DFT results

Within r2SCAN+rVV10, Ga2Te2Se (Cc) is found to have a cell volume per atom of 29.5 A^3/atom. Within DFT-r2SCAN, N3Y4 (R-3m, No. 166) is found to have a calculated density of 5.42 g/cm3 and a total DOS at the Fermi energy of 0.40 per eV per atom. orthorhombic CaTiO3 (Pnma) was studied in DFT-HSE06, where its computed electronic band gap equals 3.94 eV. In experiments on it, the band gap is 3.5 eV (perovskite, approximate). Within PBEsol, on the structure from r2SCAN+rVV10, of the electrons alone, at long wavelengths, SbSiTe3 (R-3) is found to have a PBEsol refractive index of 4.242 and a Δn (PBEsol) of 1.073. Within Meep, on r2SCAN+rVV10, Pr2Ga (Pnma) is found to have a wire-grid polarisation extinction ratio for 193 nm light of 12.2 dB and a wire-grid transmission for the passed polarisation at 193 nm of 26 %. Within DFT-HSE06, F4SrZn (Cmc21, No. 36) is found to have a computed smallest direct gap of 7.19 eV. Ho2O7Ti2 pyrochlore was studied in DFT-r2SCAN, where its formation energy equals -3.67 eV atom⁻¹. Co2Ge3O8 (Pmn21, No. 31) was studied in r2SCAN, with HSE06's ε∞, where its maximum zone-center phonon frequency with LO-TO splitting equals 751 cm^-1. Within DFT-r2SCAN, In7Te10 (R32, No. 155) is found to have a largest eigenvalue of κ_lat (r2SCAN, phonon BTE, T = 300 K) of 0.87 W/m-K. PbZrO4 (I41/a) was studied in r2SCAN+rVV10, where its formation energy equals -2.38 eV atom⁻¹. Within a fit to the RPA's screening (on r2SCAN's bands), Bi3O7Ta (P-1, No. 2) is found to have a range-separation parameter μ of 1.30 Å⁻¹. Ag2S2SeSn (Cc, No. 9) was studied in DFT-HSE06, where its computed electronic band gap equals 0.99 eV. Within DFT-HSE06, O13Sc2Zr5 (R3, No. 146) is found to have a computed electronic band gap of 5.57 eV. CaGeO5Zr (P-1, No. 2) was studied in DFT-r2SCAN, where its highest directional κ_L at 300 K (r2SCAN) equals 3.13 W/m-K. Within r2SCAN+rVV10, SmNi2Sb2 (P4/nmm) is found to have a cell volume per atom of 19.2 A^3/atom. The (112) surface of VPd6Al (P4/mmm) was studied in DFT-PBEsol, where its surface energy σ equals 1.84 J m⁻². Within HSE06, with r2SCAN's spin-orbit correction, TeSO5 (P-1) is found to have a computed absorber energy bandgap (E_g) in the photodiode of 4.57 eV. Within DFT-r2SCAN, a (111) slab of B3NbV (Cmcm, No. 63) is found to have a surface energy σ of 2.72 J m⁻². Mn2Ti3O8 (C2/m) was studied in r2SCAN+U, where its cell volume per atom equals 11.3 A^3/atom. Within DFT-r2SCAN, C4MnTb2 (Ibam, No. 72) is found to have a formation energy of -0.37 eV atom⁻¹. O12SnV4 (P-1, No. 2) was studied in r2SCAN+rVV10, where its modulus of rigidity (G) equals 54 GPa and its E-modulus equals 134 GPa. Br12RhTb7 (R-3, No. 148) was studied in DFT-HSE06 (remark: 4f levels left out), where its computed smallest direct gap equals 0.81 eV. Cu2GeMgSe4 (I-42m, No. 121) was studied in DFT-r2SCAN, where its electronic contribution to the dielectric constant equals 9.51, its lowest optical phonon frequency at Γ equals 60 cm^-1, its maximum zone-center phonon frequency with LO-TO splitting equals 303 cm^-1 and its Pekar factor 1/ε_∞ − 1/ε_0 equals 0.0187. Within r2SCANh, Ba3O9TiWZn (P3m1, No. 156) is found to have an electronic contribution to the dielectric constant of 4.50, a lowest optical phonon frequency at Γ of 97 cm^-1 and a maximum zone-center phonon frequency with LO-TO splitting of 820 cm^-1.